Computed values

Within r2SCAN0, tetragonal TiCaO3 is found to have a computed smallest direct gap of 4.923 eV. Experimentally, TiCaO3 (orthorhombic perovskite, Pnma) has a smallest direct gap of 3.5 eV (Gamma-Gamma, approximate).
Within rVV10, monoclinic C10H10F6IN2P [No. 12] ((100) in-plane biaxial strain of -1.5%) (remark: doubtful) is found to have an electron effective mass of 2.61 electron masses.